Computed values

Formula & Space group & Case & Theory & Remark & Result \\
\hline
tetragonal ruthenium aluminide & P4/mmm & fixed RuIr cell & PBE & doubtful & mean Fermi velocity ⟨v$_F$⟩ 4.375 10⁵ m/s \\
cubic TiAu$_2$Al & Fm$\bar{3}$m & - & WC & doubtful & mean Fermi velocity ⟨v$_F$⟩ 4.238 10⁵ m/s \\
BaGe & Cmcm & - & PW91 & doubtful & mean Fermi velocity ⟨v$_F$⟩ 3.136 10⁵ m/s \\
AuAg2Sb & P3m1 & - & PBEsol & doubtful & mean Fermi velocity ⟨v$_F$⟩ 10.87 10⁵ m/s \\
cubic Au$_3$Pd & Pm$\bar{3}$m & fixed Au$_3$Cu cell & r2SCAN & - & mean Fermi velocity ⟨v$_F$⟩ 9.859 10⁵ m/s; direction-averaged ω$_p$ 7.569 eV; orientation-averaged ρλ product 9.545 10⁻¹⁶ Ω m² \\
AuCu3-type YSn$_3$ & Pm$\bar{3}$m & - & PBEsol & - & mean Fermi velocity ⟨v$_F$⟩ 7.184 10⁵ m/s; G$_H$ 21.25 GPa; polycrystalline Young's modulus (Hill) 57.52 GPa; elastic stiffness c11 80.44 GPa; elastic stiffness c12 57.75 GPa; elastic stiffness c44 32.31 GPa \\
cubic WNb & Pm$\bar{3}$m & - & PBEsol & doubtful & mean Fermi velocity ⟨v$_F$⟩ 8.306 10⁵ m/s \\
rhombohedral In$_2$NSb & R3m & fixed In$_2$NAs cell & PBEsol & doubtful & mean Fermi velocity ⟨v$_F$⟩ 4.955 10⁵ m/s \\
NaCl-type cadmium selenide & - & - & PBE & - & mean Fermi velocity ⟨v$_F$⟩ 4.120 10⁵ m/s; energy relative to wurtzite 150.3 meV/atom \\
CsCl-type PdCa & Pm-3m & - & PBE & doubtful & mean Fermi velocity ⟨v$_F$⟩ 4.826 10⁵ m/s \\
tetragonal zirconium monosulfide & P4/nmm & sheared by +6.75% between the [100] and [001] axes & AM05 & doubtful & mean Fermi velocity ⟨v$_F$⟩ 4.980 10⁵ m/s \\
hexagonal close-packed lanthanum & - & (10$\bar{1}$0) plane strained biaxially by -0.75% & PBE & doubtful & mean Fermi velocity ⟨v$_F$⟩ 2.864 10⁵ m/s \\
L12 Ni$_3$Ge & Pm$\bar{3}$m & [111] axis strained uniaxially by +0.8% & LDA & - & mean Fermi velocity ⟨v$_F$⟩ 1.631 10⁵ m/s \\
hexagonal CuIr & P$\bar{6}$m2 & - & WC & doubtful & mean Fermi velocity ⟨v$_F$⟩ 3.005 10⁵ m/s \\
B2 IrAl & Pm-3m & - & optB86b-vdW & - & mean Fermi velocity ⟨v$_F$⟩ 4.397 10⁵ m/s; direction-averaged ω$_p$ 4.408 eV; orientation-averaged ρλ product 22.77 10⁻¹⁶ Ω m² \\
hexagonal titanium monoselenide & P$\bar{6}$m2 & - & PBE & - & mean Fermi velocity ⟨v$_F$⟩ 2.285 10⁵ m/s \\